Simulation summary

r2SCAN+rVV10 run on a shorted capacitor of wurtzite AlN (0001) between Ti(0001) electrodes, 8 cation planes thick, hcp Ti strained to fit the film, single domain (remark: not checked against measurements; the electrode is strained by up to 5.9%; an interface reacted) finished: normal component of the zero-field polarization for the geometry of the film's central layers, measured from the centrosymmetric layered hexagonal structure = 138.0 μC cm⁻², D-field in the middle of the film = 140.6 μC cm⁻², out-of-plane strain ε_zz in the middle of the film (vs. bulk at the same in-plane lattice constants) = 0.2 %
B2GP-PLYP-D3(BJ)//ωB97X-D3(BJ) run on gas-phase dissociative electron attachment e⁻ + FeCp(SiH3)(CO) → FeCp(SiH3)⁻ + CO (remark: not checked against measurements; spin-contaminated) finished: thermodynamic threshold energy at 0 K = -0.03 eV
PBE0-D3(BJ)//ωB97X-D3(BJ) run on F-atom loss on electron ionization of gaseous TiFCl (products: TiCl⁺ + F + 2 e⁻) (remark: not checked against measurements) finished: thermodynamic threshold energy at 0 K = 13.29 eV
PBEsol on HSE06 geometries run on wurtzite AlN, P_Al, charge -3, spin 1/2, about C1 symmetry, nucleus: N with 3 Al at 1.79 to 1.80 Å, 2.65 Å from the atom with the most spin (remark: this charge is never the stable one) finished: ¹⁴N isotropic hyperfine coupling constant = 28.9 MHz, ¹⁴N anisotropic hyperfine constant b (A∥ = a + 2b) = 6.56 MHz, ¹⁴N nuclear quadrupole coupling constant = 0.17 MHz, Voronoi atomic spin population ρ = 0.142 electrons
optB88-vdW//rev-vdW-DF2 run on reaction chain-C6* → 2 CCC* on Si-terminated PtSi(011) (axes b < a < c), chain-C6: a chain of bare carbon atoms (remark: the same calculation in rev-vdW-DF2 missed its lab check) finished: energy barrier for the surface reaction from the adsorbed initial state = 1.96 eV
RPBE//rev-vdW-DF2 run on dissociation of adsorbed cyclo[C(CH2CH2)CH(O)CHCHCHCH] into cyclo[C(CHCH2)CH(O)CHCHCHCH]* and H* on Ru(10-15) finished: energy barrier for the surface reaction from the adsorbed initial state = 0.57 eV
PBEsol ΔSCF on r2SCAN+rVV10 geometries run on bare Ir(111), C atom (bonded to O and 2 C, and to Ir of the surface; C-O 1.40 Å, C-C 1.49 to 1.51 Å, C-surface Ir 2.18 Å) of intact adsorbed acetylacetone (enol), coverage 0.98 per nm² (remark: not checked against measurements) finished: core-level C 1s binding-energy shift (relative to C bonded to O and 2 C in gaseous Hacac, 1.25, 1.43 and 1.50 Å from its heavy neighbours, after adding the adsorbate-free surface's work function) = -1.89 eV
r2SCAN+rVV10 run on Ga/Nb co-substituted Pca2₁ ZrO2 (Ga on 6.25% of cation sites, Nb on 6.25% of cation sites), zero external stress, single Zr28Ga2Nb2O64 SQS cell, concerted ferroelectric switching via tetragonal geometry finished: average volume per cation in the transition-state structure = 33.80 Å^3, calculated energy gap (at the transition state) = 3.69 eV
HSE06 ΔSCF run on SiO2-covered Si3N4, N atom (bonded to 3 Si at 1.71 to 1.77 Å; 1.7 Å from the defect's centre; 5.0 Å into the amorphous Si3N4 from the interface) at a Si dangling bond (backed by three N) (charge +1; 6.4 Å into the amorphous Si3N4 from the interface) in a stack (remark: atoms' shifts narrowly missed their lab check; one small model of the interface) finished: ΔBE (N 1s, same atom, with defect minus without) = 0.86 eV
r2SCAN run on a-InGaZnO (In:Ga:Zn = 2:1:2), Zn atom (bonded to 4 O; 3.29 Å from the defect) at an O vacancy (charge +2; the missing O was bonded to 1 In and 2 Ga; nearest metals Ga at 2.6 Å, In at 2.7 Å, Ga at 2.8 Å, Zn at 3.3 Å and Ga at 3.3 Å) (remark: not checked against measurements; a learned potential made the glass; without the cell's charged background, about 0.2 eV higher per unit of positive charge; with the core hole its sign may differ) finished: initial-state chemical shift of the Zn 1s binding energy from its mean in the defect-free film = 0.45 eV, Zn 1s binding energy shift without final-state effects, relative to the same atom in the absence of the defect = -0.13 eV
r2SCAN+rVV10 run on bare Au(100) following bromine adsorption, 11.9 × 10¹⁴ cm⁻² Br added, in-plane supercell area: 1.34 nm2 (remark: a rebuilt layer, which a real surface needn't reach) finished: broken back-bond count per simulation cell = 36
DD-RSH-CAM run on zinc-blende GeSi (F-43m), interstitial Co (remark: a lower state may be missing; a further charge may be stable; this method missed its lab check) finished: maximum stable charge state = 1 e, lowest stable charge state q = 0.00 e
r2SCAN+rVV10 run on H-covered (0001) surface of GaN, reaction CH3(g) + H* → CH4(g) (abstraction by a radical) at a surface Ga atom, H adatoms at 0.75 per surface atom, 1.05 nm² cell finished: ZPE correction to the activation barrier, relative to the adsorbed state = -0.05 eV, ZPE correction to the apparent activation barrier, measured from the separated reactants = 0.06 eV, change in zero-point energy on adsorption, before reaction = 0.12 eV, zero-point vibrational energy (ZPVE) correction to the reaction energy between separated reactants and separated products = 0.20 eV
r2SCAN run on Hf0.5Zr0.5O2:Ge (Pca2₁, Ge on 9.38% of cation sites), fully relaxed Zr15Hf14Ge3O64 supercell, one special quasi-random structure (remark: not checked against measurements; uncertain, as one strain is very soft) finished: Hill bulk modulus, B_H = 171 GPa, Hill-averaged shear modulus = 77 GPa
one-shot HSE06 on r2SCAN+rVV10 orbitals and geometries run on freestanding (-101)-oriented monoclinic HfO2 (P21/c) thin film with a thickness of 8 cation layers, added O coverage of 3 per 35 Å² on each face, bound as peroxide (remark: not checked against measurements; the k-mesh can miss a band edge) finished: ionization energy averaged over both surfaces = 8.36 eV, EA (average of both surfaces) = 3.38 eV, calculated energy gap (counting any surface states) = 4.98 eV
PBEsol (partly with r2SCAN force constants) + T-matrix and Boltzmann transport run on wurtzite BeO (P63mc), Mg on Be's site, charge -2, no free-carrier scattering, averaged over directions (remark: the same calculation in r2SCAN missed its lab check on dopants that give free carriers; the defect's scattering is probably a little low) finished: phononic thermal conductivity at 300 K with 1 × 10¹⁷ defects per cubic centimeter = 369 W/m·K, lattice thermal conductivity κ_L (300 K, 1e18 defects/cm³) = 356 W/m·K, lattice thermal conductivity at 300 K for a defect concentration of 1 × 10¹⁹ cm⁻³ = 269 W/m·K, κ_L at 300 K with 1 × 10²⁰ defects/cm³ = 97.5 W/m·K, phonon heat conductivity for 1 × 10²¹ defects per cubic centimeter at 300 K = 23.0 W/m·K
rev-vdW-DF2 run on Al(CH3)I adsorbed on Mo(110) (remark: an adsorbate has partly split; a pose with a barely broken bond is lower; some starts fell apart, so it may be short-lived) finished: Bader charge on the adsorbate (net) = 0.04 e, work function shift on adsorption at 1 adsorbate per 1.12 nm² = -0.36 eV, harmonic ν_max of the adsorbate = 3020 cm^-1
binary-encounter-Bethe (BEB) theory on Hartree-Fock orbitals with an ωB97M-V threshold run on gaseous MoFCl, name: chlorofluoromolybdenum (remark: not checked against measurements; Hartree-Fock's electronic state may differ from DFT's) finished: electron-impact TICS at 10 eV = 0.0894 Å², electron-impact TICS at 12 eV = 0.328 Å², electron-impact TICS at 15 eV = 1.30 Å², electron-impact TICS at 20 eV = 3.23 Å², electron-impact TICS at 30 eV = 5.86 Å², electron-impact TICS at 50 eV = 8.02 Å²
HSE06 run on H interstitial in amorphous In-Ga-Zn-O (In:Ga:Zn = 3:2:1), site average (remark: a learned potential made the glass; probably too shallow; leaves out levels buried in the valence band, so may be too shallow) finished: filled Kohn-Sham level of H relative to the conduction band minimum, charge -1 = -1.93 eV
r2SCAN-D4//ωB97X-D3(BJ) run on gas-phase dissociation GaH2(SMe) → GaH2 + SMe (remark: not checked against measurements) finished: dissociation energy at 0 K = 3.46 eV
r2SCAN on r2SCAN+rVV10 geometries run on clean α-Al2O3(0001), surface Al atom (bonded to 3 O, and to C of the adsorbate; 0.6 Å above the adsorbate-free surface's top heavy atom) beside reacted GaEt3 (split into C4H10Ga (on Al and O) and C2H5 (on Al)), adsorbed at a surface density of 0.73 × 10¹⁴ per cm² (remark: other products may be lower) finished: net Bader charge of the aluminum atom in the ground state = 2.43 e, Q_Bader of Al (final state, incl. core-hole charge) = 2.76 e
LAK on r2SCAN geometries run on amorphous-phase InGaZnO4, O atom (neighbours Ga at 1.98 Å (which has 5 O), In at 2.08 Å (4 O), In at 2.16 Å (6 O), In at 2.32 Å (7 O); 4.0 Å from the defect) at an O vacancy (charge +2; the missing O was bonded to 1 In, 2 Ga and 1 Zn; nearest metals Ga at 2.2 Å, Ga at 2.2 Å, In at 2.3 Å, Zn at 2.7 Å and In at 3.3 Å) (remark: such values missed their lab check; a learned potential made the glass; the sign means little, as η is near 1) finished: NQCC C_Q for ¹⁷O = 1.70 MHz, η (EFG) = 0.93
r2SCAN run on (Be, Ge)-codoped w-AlN with Be on 8.33% and Ge on 8.33% of cation sites, fully relaxed Al40Be4Ge4N48 supercell, one special quasi-random structure finished: longitudinal acoustic velocity along c (open circuit) = 10.63 km/s
HSE06 on r2SCAN geometries run on BAs (F-43m), intrinsic stacking fault on (111), under 2% compressive biaxial strain in the plane, repeated every 47 Å (remark: not checked against measurements) finished: calculated energy gap E_g of the pristine crystal (no fault) = 1.695 eV